Simulation summary

When a neutral Cd vacancy in CsGdCdSe3 (space group Cmcm) (36-atom cell, from the pure elements) is calculated with MS0 (remark: doubtful: it includes the strain energy of another functional's geometry), the formation energy E_f is 3.01 eV.